First-principles data

With hybrid DFT (HSE06), we obtain for Cu2AlBS4 in I-4 a computed VBM–CBM gap of 2.98 eV.
With r²SCAN+rVV10, we obtain for CaMg2P2 in #164 a computed VBM–CBM gap of 1.72 eV.
Calculations on CaGeN2 in #122 with an optimally tuned hybrid with spin-orbit coupling yield a computed VBM–CBM gap of 4.34 eV.
Calculations on Rb3NbO4 in #62 with hybrid DFT (HSE06) yield a computed VBM–CBM gap of 5.14 eV.
With r²SCAN+rVV10, we obtain for Cu2MgSiSe3S in #8 a computed VBM–CBM gap of 1.48 eV.
With DD-r²SCANH with spin-orbit coupling, we obtain for LiGe3SbTe5 in R3m a computed VBM–CBM gap of 0.70 eV.
With evGW0, we obtain for Sr2MgWO6 in #87 a computed VBM–CBM gap of 5.44 eV. In experiments on it, the optical gap is 3.6 eV (onset of absorption, approximate).
With DFT (r2SCAN), we obtain for Sc2AsSe in #74 a computed VBM–CBM gap of 0.00 eV.